{"compound": "In3GaAl2P6 (indium gallium aluminum phosphide)", "space_group": "P3m1, No. 156", "system": "+3.38% shear strain between [11-20] and [0001]", "method": "HSE06@PBE", "calculated Eg [eV]": 1.59}
{"compound": "CdZnO2", "space_group": "R-3m", "method": "DFT-LDA", "calculated Eg [eV]": 0.00}
{"compound": "MgO", "space_group": "Fm-3m", "system": "at 4.5 GPa", "method": "GW (G₀W₀@PBE)", "calculated Eg [eV]": 7.65, "lab value": "MgO (rocksalt, Fm-3m) at ambient pressure: band gap = 7.5 eV (approximate value)"}
{"compound": "Sc2AlIn3N6", "space_group": "P1", "system": "at 5 GPa", "method": "DFT (PBE)", "calculated Eg [eV]": 1.79}
{"compound": "cadmium antimonide", "space_group": "Pbca, No. 61", "method": "r²SCAN+rVV10", "calculated Eg [eV]": 0.36, "lab value": "band gap = 0.48 eV (orthorhombic)"}
{"compound": "PdAuSn8", "space_group": "C222", "system": "+1.6% uniaxial strain along [010]", "method": "vdW-DF-C09", "calculated Eg [eV]": 0.00}
{"compound": "BaSr2Ti3O9", "space_group": "P-3m1", "system": "-1% biaxial strain in the (11-20) plane", "method": "DFT (PBEsol)", "calculated Eg [eV]": 1.81}
{"compound": "ordered Ga0.5Al1.5BN3", "space_group": "P3m1, No. 156", "method": "HSE06@PBE", "calculated Eg [eV]": 4.88}